First-principles data

ScMnSi [P4/nmm] / r²SCAN / shear modulus 66.5 GPa / Young's modulus 162 GPa / Poisson ratio 0.22 / density 4.24 g/cm³ / hydrostatic bulk modulus 94.1 GPa / universal anisotropy index 0.15; vs experimental value: ScMnSi (Fe2P type, P-62m): density = 4.44 g/cm³ (X-ray density, X-ray diffraction)
orthorhombic praseodymium nickel carbide (PrNiC2) [Amm2, orthorhombic] / r²SCAN / shear modulus 91.5 GPa / Young's modulus 228 GPa / Poisson ratio 0.25 / density 6.87 g/cm³ / hydrostatic bulk modulus 145 GPa / universal anisotropy index 0.27
triclinic lithium uranium molybdenum oxide (Li2UMo2O10) [P-1, triclinic] / r²SCAN / shear modulus 16.1 GPa / Young's modulus 39.2 GPa / Poisson ratio 0.22 / density 4.40 g/cm³ / hydrostatic bulk modulus 20.2 GPa / universal anisotropy index 1.4
hexagonal lanthanum manganese aluminum selenide (La3MnAlSe7) [P6_3, hexagonal] / r2SCAN+rVV10 / shear modulus 25.8 GPa / Young's modulus 66.8 GPa / Poisson ratio 0.29 / density 5.68 g/cm³ / hydrostatic bulk modulus 53.6 GPa / universal anisotropy index 1.1
Eu3Al2P4 [C2/c] / r²SCAN / shear modulus 35.6 GPa / Young's modulus 88.5 GPa / Poisson ratio 0.24 / density 4.97 g/cm³ / hydrostatic bulk modulus 56.8 GPa / universal anisotropy index 0.51; vs experimental value: Eu3Al2P4 (phase not stated): density = 4.858 g/cm³ (single crystal, 200 K, X-ray density, X-ray diffraction)
orthorhombic Mg-Rh-In compound Mg3Rh2In [Cmmm, orthorhombic] / r²SCAN / shear modulus 27.9 GPa / Young's modulus 76.2 GPa / Poisson ratio 0.37 / density 6.42 g/cm³ / hydrostatic bulk modulus 93.5 GPa / universal anisotropy index 65
FeIr2Ge4 [C2/m] / r²SCAN / shear modulus 55.6 GPa / Young's modulus 142 GPa / Poisson ratio 0.27 / density 10.2 g/cm³ / hydrostatic bulk modulus 103 GPa / universal anisotropy index 0.59
hexagonal Ni3Sn / r²SCAN / shear modulus 74.2 GPa / Young's modulus 197 GPa / Poisson ratio 0.32 / density 9.77 g/cm³ / hydrostatic bulk modulus 187 GPa / universal anisotropy index 0.28
Ni9CuAl2 [P4/mmm] / r²SCAN / shear modulus 93.8 GPa / Young's modulus 244 GPa / Poisson ratio 0.30 / density 8.21 g/cm³ / hydrostatic bulk modulus 203 GPa / universal anisotropy index 1.4
orthorhombic strontium calcium palladium silicide (SrCaPdSi3) [Fmmm, orthorhombic] / r²SCAN / shear modulus 44.1 GPa / Young's modulus 110 GPa / Poisson ratio 0.25 / density 4.00 g/cm³ / hydrostatic bulk modulus 68.5 GPa / universal anisotropy index 0.56
tetragonal Ni5GeAs [P4/mmm, tetragonal] / r²SCAN / shear modulus 64.6 GPa / Young's modulus 174 GPa / Poisson ratio 0.35 / density 8.78 g/cm³ / hydrostatic bulk modulus 192 GPa / universal anisotropy index 1.1
tetragonal Sc5BSe4 [I4/m, tetragonal] / r²SCAN / shear modulus 57.9 GPa / Young's modulus 141 GPa / Poisson ratio 0.22 / density 4.70 g/cm³ / hydrostatic bulk modulus 83.6 GPa / universal anisotropy index 0.22
orthorhombic Ca-La-Zn compound CaLa3Zn2 [Pmc2_1, orthorhombic] / r²SCAN / shear modulus 16.4 GPa / Young's modulus 42.2 GPa / Poisson ratio 0.29 / density 5.46 g/cm³ / hydrostatic bulk modulus 32.8 GPa / universal anisotropy index 0.54
tetragonal titanium niobium aluminum carbide (Ti2NbAlC) [P4/mmm, tetragonal] / r²SCAN / shear modulus 76.8 GPa / Young's modulus 201 GPa / Poisson ratio 0.31 / density 5.09 g/cm³ / hydrostatic bulk modulus 175 GPa / universal anisotropy index 1.9
Sr3CaF8 [I4/mmm] / r²SCAN / shear modulus 36.7 GPa / Young's modulus 95.2 GPa / Poisson ratio 0.30 / density 4.07 g/cm³ / hydrostatic bulk modulus 77.6 GPa / universal anisotropy index 0.10
orthorhombic magnesium nickel germanide (Mg2Ni2Ge) [Immm, orthorhombic] / r²SCAN / shear modulus 53.1 GPa / Young's modulus 135 GPa / Poisson ratio 0.27 / density 5.25 g/cm³ / hydrostatic bulk modulus 93.3 GPa / universal anisotropy index 0.91
trigonal ordered Hf0.25Ti0.75As [P3m1, trigonal] / r²SCAN / shear modulus 77.8 GPa / Young's modulus 194 GPa / Poisson ratio 0.25 / density 7.20 g/cm³ / hydrostatic bulk modulus 127 GPa / universal anisotropy index 0.68
monoclinic MoOF [C2/m, monoclinic] / r2SCAN+U+rVV10 / shear modulus 42.4 GPa / Young's modulus 105 GPa / Poisson ratio 0.24 / density 5.73 g/cm³ / hydrostatic bulk modulus 38.7 GPa / universal anisotropy index 7.3
hexagonal yttrium nickel germanide (Y2NiGe3) [P6/mmm, hexagonal] / r²SCAN / shear modulus 65.2 GPa / Young's modulus 160 GPa / Poisson ratio 0.23 / density 6.42 g/cm³ / hydrostatic bulk modulus 95.2 GPa / universal anisotropy index 0.21
monoclinic bismuth copper manganese oxide (Bi2CuMnO6) [C2, monoclinic] / r2SCAN+U / shear modulus 42.0 GPa / Young's modulus 112 GPa / Poisson ratio 0.34 / density 8.76 g/cm³ / hydrostatic bulk modulus 106 GPa / universal anisotropy index 2.4
monoclinic Ta-Al compound Ta2Al3 [C2/m, monoclinic] / r²SCAN / shear modulus 94.1 GPa / Young's modulus 234 GPa / Poisson ratio 0.24 / density 8.96 g/cm³ / hydrostatic bulk modulus 151 GPa / universal anisotropy index 0.86
La3Sn4Bi [I4/mcm] / r²SCAN / shear modulus 26.7 GPa / Young's modulus 68.9 GPa / Poisson ratio 0.29 / density 7.49 g/cm³ / hydrostatic bulk modulus 55.0 GPa / universal anisotropy index 0.12
orthorhombic La-Ag-In compound La2Ag4In5 [Immm, orthorhombic] / r²SCAN / shear modulus 24.0 GPa / Young's modulus 64.0 GPa / Poisson ratio 0.33 / density 8.07 g/cm³ / hydrostatic bulk modulus 61.1 GPa / universal anisotropy index 1.4
YNiAl5 [P4/mmm] / r²SCAN / shear modulus 73.1 GPa / Young's modulus 175 GPa / Poisson ratio 0.20 / density 3.91 g/cm³ / hydrostatic bulk modulus 97.3 GPa / universal anisotropy index 0.18